Simulation summary

r²SCAN's bands fitted to HSE06's (with spin-orbit coupling) run on CdMgSe₂ [P-4m2, No. 115] finished: HSE06+SOC band gap of the bands used = 2.36 eV
Ziman's formula (on r²SCAN's electron-phonon coupling, with PBEsol's spin-orbit correction) run on Ir₂ZrHf [Cmcm, No. 63] finished: phonon-limited temperature coefficient of resistivity α (300 K) = 0.352 % per K
r²SCAN+rVV10 run on Ta₄GaTe₄Se₄ [F-43m, No. 216] finished: current spin polarization P (majority minus minority) = 15 %, rms Fermi velocity = 0.81 10⁵ m/s, minimum plasma frequency over all directions = 0.63 eV, ρλ figure of merit = 116.9 10⁻¹⁶ Ω m², ρ × λ (best axis) = 116.9 10⁻¹⁶ Ω m², (ρλ)_max (worst axis) = 116.9 10⁻¹⁶ Ω m²
r²SCAN run on PHS2 [Pna21] finished: crystallographic density Dx = 1.86 g cm⁻³, E_hull (compound itself excluded from the hull) = 30 meV atom⁻¹, E_coh = 3.08 eV per atom